Crystal	Symmetry	Theory	min. optical phonon freq. at Γ (imag. as negative) [cm-1]
Cu2AuTi	P4/mmm, tetragonal	PBEsol	126.7